HfZrSe2Te2 (space group C2/m); rVV10; lowest optical phonon at the zone centre (negative if imaginary): 55.19 cm⁻¹
cesium sodium palladium hydride CsNaPdH2 (space group I4mm, tetragonal), +0.75% biaxial strain parallel to (001); r²SCAN+D3(BJ)-ATM; lowest optical phonon at the zone centre (negative if imaginary): -32.63 cm⁻¹